Calculated properties

| Crystal | Case | Method | Remark | Result |
|---|---|---|---|---|
| TS2 of Si–Si bond oxidation by HO2⁻(aq), SiH(SiH3)2–SiH3 silicon model cluster | 6 further explicit waters, etchant at 1 mol/L, multistep oxidation; at this point: 2 Si-O bonds form, Si-Si breaks and O-O breaks | ωB97M-V/SMD//B3LYP-D4 | - | Wiberg bond index of the Si–Si bond to the leaving group 0.64; IAO atomic charge at the Si centre -0.04 e; intrinsic atomic orbital (IAO) charge of the departing silicon 0.70 e; Wiberg bond order of the Si–O bond being formed 0.19 |
| intermediate in the aqueous oxidation of the Si-Si bond of SiH(SiH3)(OH)-SiH3 (a cluster model of silicon) by peracetic acid with HF | 3 further explicit waters, etchant at 1 mol/L, its parts already together, multistep oxidation; at this point: adduct | ωB97M-V/SMD//B3LYP-D4 | - | Wiberg bond index of the Si–Si bond to the leaving group 0.96; IAO atomic charge at the Si centre 0.66 e; intrinsic atomic orbital (IAO) charge of the departing silicon 0.37 e |
| the first transition state in the aqueous oxidation of the Si-Si bond of Si(SiH3)(OH)2-SiH3 (a cluster model of silicon) by H2O2 | 2 further explicit waters, etchant at 1 mol/L, multistep oxidation; at this point: Si-O forms and 2 H transfers | ωB97M-V/SMD//B3LYP-D4 | - | Wiberg bond index of the Si–Si bond to the leaving group 0.90; IAO atomic charge at the Si centre 1.11 e; intrinsic atomic orbital (IAO) charge of the departing silicon 0.29 e; Wiberg bond order of the Si–O bond being formed 0.46 |
| the intermediate in the aqueous cleavage of the Si-Si bond of Si(SiH3)2F-SiH3 (a cluster model of silicon) by acid hydrolysis with H3O⁺ | 3 further explicit waters, etchant at 1 mol/L, associative path; at this point: adduct | ωB97M-V/SMD//B3LYP-D4 | a structure keeps a stray imaginary mode | Wiberg bond index of the Si–Si bond to the leaving group 0.97; IAO atomic charge at the Si centre 0.46 e; intrinsic atomic orbital (IAO) charge of the departing silicon 0.42 e; Wiberg index of the Si–O bond just formed 0.34 |
| SiF3–SiH2CH3 in aqueous solution | prior to attack on the bond marked by the dash | ωB97M-V/SMD//B3LYP-D4 | - | Wiberg bond index of the Si–Si bond to the leaving group 0.92; IAO atomic charge at the Si centre 1.68 e; intrinsic atomic orbital (IAO) charge of the departing silicon 0.59 e; HOMO energy level (E_HOMO) -10.921 eV; LUMO eigenvalue (state may have diffuse character) 0.886 eV |
| second transition structure in the aqueous cleavage of the silicon-silicon bond of SiH(SiH3)2-SiH3 (a cluster model of silicon) by OH⁻ | 4 further explicit waters, etchant at 1 mol/L, associative path; at this point: Si-Si breaks | ωB97M-V/SMD//B3LYP-D4 | - | Wiberg bond index of the Si–Si bond to the leaving group 0.32; IAO atomic charge at the Si centre 0.55 e; intrinsic atomic orbital (IAO) charge of the departing silicon -0.14 e |